m-hafnium dioxide, H-O pair (Hᵢ–Oᵢ), net spin 1 μB at charge 0 and 0 μB at charge -1 by hybrid DFT (HSE06) (remark: one charge is never the lowest (negative U)) -> (0/-1) acceptor level above the valence band 1.62 eV, (0/-1) acceptor level below the conduction band 4.10 eV
TS1 (Ga(OH)₂(H₂O)-OGa(OH)₂(H₂O) + H₃PO₄, Ga–O cleavage, Ga₂O₃ cluster model, aq.), 3 further explicit waters, etchant at 1 mol/L, a path on which the metal first binds the new group; at this point: Ga-O forms by B3LYP-D4/C-PCM -> imag. freq. (abs. value) 82 cm-1, incipient Ga–O bond length 2.452 Å, angle between the forming bond and the leaving-group bond 75 °
ordinary Si–O bond in the vicinity of the interface of amorphous La₂O₃ on amorphous SiO₂, 2.7 Å into the amorphous SiO2 from interface 1, total charge 0, reaction: among the atoms of Si-O + HF, a step that breaks La-F, La-O, La-O, La-O, La-F, O-Si and O-H and forms La-O, La-O, La-O, La-O, La-H, O-H and Si-F by RPBE (remark: one path at one site in one model; may include a change elsewhere in the stack; not checked against measurements) -> initial-state energy relative to the isolated neutral site and gas-phase HF -0.57 eV, E_FS relative to neutral site + HF(g) -0.19 eV
zinc-blende GaSb (space group F-43m), Ga on Sb's site, charge -2, atom: Ga with 4 Ga at 2.42 to 2.43 Å, part of the defect by r2SCAN ΔSCF (remark: such values missed their lab check, which had only other elements; one k-point can split like atoms by about 0.3 eV) -> Ga 2p core-electron binding energy shift (ΔCEBE) relative to the pristine lattice -1.68 eV, initial-state Ga 2p binding-energy shift with respect to the pristine crystal -1.46 eV, final-state term of the Ga 2p CLS (referenced to the defect-free bulk) -0.22 eV
α-cristobalite SiO₂(101) with a single-silanol density of 4.9 nm⁻², band of the Si-O stretch of O bonded to Hf and Si (mixed with the C-C stretch of CH3 bonded to C; one mode per cell) at the reacting site after the step O-H* + Hf(NEt2)4 → O-Hf(NEt2)3* + HNEt2, 1.6 nm² cell by DFT (PBEsol) (remark: the product may have lower forms) -> average length of the stretching bonds 1.604 Å
tetragonal strontium titanium oxide, substitutional Cu impurity at the Ti site (Cu_Ti), net spin 0 μB at charge +1 and 1 μB at charge 0 by DD-r2SCAN (remark: a lower electronic state was found; depends on the cell's size; may include a distortion of the host itself; such values missed their lab check) -> energy released on relaxing charge state +1 from the equilibrium geometry of charge state 0 to its own 1.14 eV, dimensionless Huang–Rhys coupling constant S for the defect relaxing in charge state +1 from its charge 0 geometry 29, effective phonon energy at charge +1, +1/0 configuration coordinate 32 meV, energy released on relaxing charge state 0 from the equilibrium geometry of charge state +1 to its own 1.37 eV, dimensionless Huang–Rhys coupling constant S for the defect relaxing in charge state 0 from its charge +1 geometry 30, effective phonon energy at charge 0, +1/0 configuration coordinate 40 meV
amorphous mixed oxide of indium, gallium and zinc in the atomic proportions 2:3:1, O atom (neighbours Ga at 1.81 Å (which has 4 O), Zn at 1.90 Å (4 O), Zn at 2.00 Å (3 O); 3.02 Å from the defect) at an O vacancy (charge 0; the missing O was bonded to 2 In, 1 Ga and 1 Zn; nearest metals Zn at 1.4 Å, In at 1.8 Å, In at 2.3 Å, Ga at 2.7 Å and Ga at 3.8 Å) by LAK ΔSCF on r2SCAN geometries (remark: not checked against measurements; a learned potential made the glass) -> O 1s core-level binding energy shift relative to the O average in the defect-free film -0.29 eV
bare C54-phase TiSi₂(001), surface Ti atom (bonded to 7 Si, and to N of the adsorbate; 0.1 Å below the adsorbate-free surface's top heavy atom) beside intact adsorbed NH, coverage 0.64 per nm² by r2SCAN on r2SCAN+rVV10 geometries (remark: the thin slab distorts; the surface is metastable, as it has a lower form) -> Bader charge on Ti in the ground state 1.22 e, Bader charge of Ti with the core hole (hole charge included) 0.82 e
zinc-blende Si₀.₅Ge₀.₅ (space group F4̄3m, no. 216), substitutional Re impurity at the Si site (Re_Si), an ordered alloy, charge +1, spin 1, about Td symmetry, nucleus: Si with 4 Ge at 2.40 to 2.41 Å, 3.96 Å from the atom with the most spin, mean of 12 alike by DD-PBE0 on HSE06 geometries -> integrated spin magnetization in the atom's Voronoi volume 0.023 electrons
monoclinic HfO₂(001)/amorphous SiO₂ stack, Hf atom (bonded to 6 O at 2.02 to 2.39 Å and 1 N at 2.10 Å; bonded to the added N; 1.3 Å into the monoclinic HfO2 from the interface) at an O vacancy with added N (charge -1; 0.3 Å into the monoclinic HfO2 from the interface) in a stack by HSE06 ΔSCF (remark: atoms' shifts narrowly missed their lab check; one small model of the interface; the frozen core made Hf's shifts 21% too large in test molecules) -> Hf 4f BE shift vs. the same atom without the defect -0.91 eV
2H-WSe₂ (space group P63/mmc) doped with 2.0×10²¹ cm⁻³ vanadium occupying 12.5% of the tungsten sites, bulk layered crystal, periodic array of neutral dopants, at the undoped r2SCAN+rVV10 lattice, no spin-orbit coupling by r2SCAN on r2SCAN+rVV10 geometries (remark: the same calculation in HSE06 missed its lab check) -> calculated bandgap shift of the undoped host with the same number of holes and a uniform compensating background 0.015 eV
amorphous mixed oxide of indium, gallium and zinc in the atomic proportions 5:1:6, H atom (of a hydroxyl; nearest O at 0.969 and 2.54 Å; its O has Zn at 1.99 Å (which has 5 O), Zn at 2.05 Å (4 O)) at interstitial H (charge -1; as a hydroxyl; nearest metals Zn at 2.3 Å, Zn at 2.4 Å, Zn at 2.5 Å, In at 2.5 Å and Zn at 2.8 Å) by DFT (r2SCAN) (remark: such values missed their lab check, which had only other elements; a learned potential made the glass; it may ionize in a larger cell; metals trap two of the electrons, and in HSE06 such forms are almost never as stable as charge +1) -> nuclear quadrupole coupling constant C_Q of ²H 0.288 MHz, electric field gradient asymmetry parameter 0.05
β-gallia (space group C2/m, no. 12), Zn-H pair (Zn_Ga–Hᵢ), on the Ga site with 4 O neighbours at a mean 1.84 Å, net spin 1 μB at charge +1 and 0 μB at charge 0 by hybrid DFT (HSE06) (remark: such barriers missed their lab check, and real ones can be far lower) -> classical e⁻ capture barrier (CCD curve crossing, q_initial = +1) 0.69 eV
amorphous oxide of In and Ga in the atomic ratio 1:1, O atom (neighbours Ga at 1.92 Å (which has 5 O), Ga at 1.99 Å (6 O), Ga at 2.11 Å (5 O), In at 2.30 Å (4 O); 3.49 Å from the defect) at an O vacancy holding one H (charge 0; as H on metal; the missing O was bonded to 1 In and 2 Ga; nearest metals Ga at 2.0 Å, Ga at 2.3 Å, In at 2.4 Å, In at 2.7 Å and In at 3.5 Å) by LAK on r2SCAN geometries (remark: a learned potential made the glass; this form is never the stable one in HSE06) -> s-like net spin within the atom's PAW radius 0.005 electrons, α minus β p-electron population in the atom's PAW sphere 0.064 electrons
amorphous oxide of Ga and Zn in the atomic ratio 2:1, O atom (bonded to 2 Ga at 1.80 to 1.82 Å), defect-free, quenched sample 8 by HSE06 on r2SCAN geometries (remark: such values missed their lab check; a learned potential made the glass) -> C_Q(¹⁷O) 5.19 MHz
a shorted capacitor of wurtzite Al0.67Sc0.33N (0001) between W(110) electrodes, 8 cation planes thick, ordered alloy with zigzag chains of the rarer cation, bcc W strained to fit the film, abrupt single-domain model, with 1/3 N removed for each outermost cation at its top interface, polarized away from the top interface by PBEsol on r2SCAN+rVV10 geometries (remark: not checked against measurements; includes any change in the interface's reconstruction) -> energy change from the stoichiometric interface (relative to N2 at 0 K, uncorrected) 1.88 eV per N removed
Si(110) surface with all other sites capped by H, band of the antisymmetric deformation of GeH3 bonded to Si (mixed with the antisymmetric deformation of GeH3 bonded to Ge; 2 modes per cell) at the reacting site after the step Ge2H6(g) → GeH3* + GeH3* (at two bonded surface atoms (bare Si and bare Ge)), 1.3 nm² cell by r2SCAN+rVV10 (remark: the product may have lower forms) -> mean harmonic wavenumber weighted by IR intensity 887 cm-1, harmonic vibrational frequency upon H-to-D isotopic substitution 630 cm-1
a bilayer of ZrSSe (S-Zr-Se from the bottom) on SnSe2 in AbC BaC stacking, sites lettered from the bottom, anions in capitals, strained to a common lattice by rev-vdW-DF2 (remark: not checked against measurements; sensitive to the choice of valence shells) -> E_tot − E_tot(AbC AcB stacking) -13.50 meV per unit cell, interlayer distance between facing atomic planes 2.988 Å
zirconium trialuminide (space group I4/mmm, no. 139), free-standing 3.66 nm thick (001) film, D023 structure, 25 atomic layers, both faces Al-terminated and cut 2.14 Å above the next Al/Zr layer, 300 K, current along [110] by PBEsol on rescaled r2SCAN geometries (remark: not checked against measurements) -> G_ball/W (ΔE_F = -0.2 eV) 19.2 G₀/nm, G_ball/W (ΔE_F = -0.1 eV) 20.0 G₀/nm, G_ball/W (ΔE_F = +0.1 eV) 21.5 G₀/nm, G_ball/W (ΔE_F = +0.2 eV) 23.7 G₀/nm
pristine Mo(110), band of the symmetric Mo-F stretch of F bonded to three Mo (one mode per cell) at the reacting site after the step WF6 → WF5* + F*, 1.1 nm² cell by DFT (PBEsol) (remark: the product may have lower forms) -> average length of the stretching bonds 2.173 Å
ordered Mg₀.₇₅Cd₀.₂₅Te (space group P4̄3m, no. 215), substitutional Ir impurity at the Cd site (Ir_Cd), an ordered alloy by hybrid DFT (HSE06) -> no-phonon line energy for hole trapping by the defect in charge state -1 2.05 eV, reorganization energy for hole capture by the q = -1 defect 0.35 eV, mean phonon energy E_ph for capture of a hole by the -1 charge state 18 meV, lower limit of the Huang-Rhys parameter for hole capture at q = -1 19.4, ΔE_b (classical, nonradiative hole capture, q = -1) 2.05 eV, photoluminescence peak energy for radiative recombination of a valence-band hole with the defect in charge state -1 1.70 eV
a shorted capacitor of tetragonal (P4mm) PbZr0.5Ti0.5O3 (001) between Ir-ended IrAl(001) electrodes, 16 cation planes thick, ending in (Zr,Ti)O2 below and PbO above, ordered alloy, CsCl-type IrAl strained to fit the film, abrupt single-domain model, polarized toward the top interface by r2SCAN+rVV10 (remark: not checked against measurements; the electrode is strained by up to 5.7%; sensitive to the k-mesh) -> electric displacement field at the center of the film 84.6 μC/cm2
ionizing electron–SeCl(NiPr₂) collision in the gas phase that yields the SeCl cation, a neutral NiPr₂ fragment and 2 free electrons by ωB97M-V//ωB97X-D3(BJ) (remark: not checked against measurements) -> thermodynamic energy threshold E_thr at 0 K 11.62 eV
4H-carborundum, Sc-O pair (Sc_Si–Oᵢ), 4H polytype, charge +1, C1 but nearly Cs symmetry, local vibrational mode: the 2nd highest of 2, mostly of atoms other than the defect's O by PBEsol at r2SCAN's lattice (remark: the ground state's spin is unsure; may lie within the host's longitudinal optical band) -> ν_harm 937 cm-1